Computed values

diffusion of the pair of substitutional W and a vacancy on Ti sites along the (131) twin boundary in C54 TiSi2, with a the shortest axis and c the longest / RPBE (remark: not checked against measurements) / segregation energy from the same defect in bulk TiSi2 (negative if bound) -1.01 eV